First-principles data

At the HSE06 + one-dimensional multiphonon theory level, Oᵢ–W_In in monoclinic ZnGaInO₄ in P2/m, #10 (ordered-cation cell, In site, coordination number 6 (O), d_avg = 2.19 Å, M = 1 μB (q = +2), M = 0 μB (q = +1), metastable at q = +2) (remark: one charge is never the lowest (negative U); other routes probably dominate; such values missed their lab check badly, and real capture can be far faster) shows a direct multiphonon capture cross-section at 150 K (hole capture at charge +1) of 2.5e-24 cm², a direct multiphonon capture cross-section at 450 K (hole capture at charge +1) of 1.1e-20 cm², a direct multiphonon capture coefficient at 300 K (hole capture at charge +1) of 7.5e-15 cm³/s and an activation energy of the capture cross-section near 300 K (hole capture at charge +1) of 0.18 eV.
At the HSE06 + one-dimensional multiphonon theory level, Al_As in zinc blende AlAs (μ_tot(q = 0) = 2 μB, μ_tot(q = -1) = 1 μB) (remark: from an extrapolated curve; other routes probably dominate; such values missed their lab check badly, and real capture can be far faster) shows a direct multiphonon capture cross-section at 150 K (hole capture at charge -1) of 8.9e-24 cm², a direct multiphonon capture cross-section at 450 K (hole capture at charge -1) of 3.3e-19 cm², a direct multiphonon capture coefficient at 300 K (hole capture at charge -1) of 7.2e-14 cm³/s and an activation energy of the capture cross-section near 300 K (hole capture at charge -1) of 0.27 eV.